DFT results

compound  symmetry  case  method  distance from the Sb atom to its nearest neighbour, N (charge +2) [Å]  displacement of the Sb atom from the lattice site (charge +2) [Å]  distance from the Sb atom to its nearest neighbour, N (charge 0) [Å]  displacement of the Sb atom from the lattice site (charge 0) [Å]  distance from the Sb atom to its nearest neighbour, N (charge -1) [Å]  displacement of the Sb atom from the lattice site (charge -1) [Å]
InAl7N8  Cm  Sb on Al's site, an ordered alloy, on the 2a site with 4 N neighbours at a mean 1.91 Å  r2SCAN  1.98  0.02  2.09  0.13  2.15  0.33